Calculated properties

* trigonal tantalum heminitride (P$\bar{3}$1m, no. 162), interstitial P diffusion, at rest P takes a site of N and pushes that atom out, at the highest saddle for diffusion in three dimensions, P next to 6 Ta and 1 N, host N displaced off the lattice sites: r2SCAN meta-GGA (remark: rough, from a coarse k-mesh) V$_{rel}$ 19.1 Å^3
* pristine (101) facet of anatase TiO$_{2}$, reaction Ti* + 2 Zn(CH3)2(g) → [2 Zn in Ti's place]* + Ti(CH3)4(g) at a top Ti atom (originally bonded to 5 O), 1.55 nm² cell: HSE06-D3(BJ)//r²SCAN+rVV10 (remark: not checked against measurements) conversion energy ΔE$_{conv}$ 3.29 eV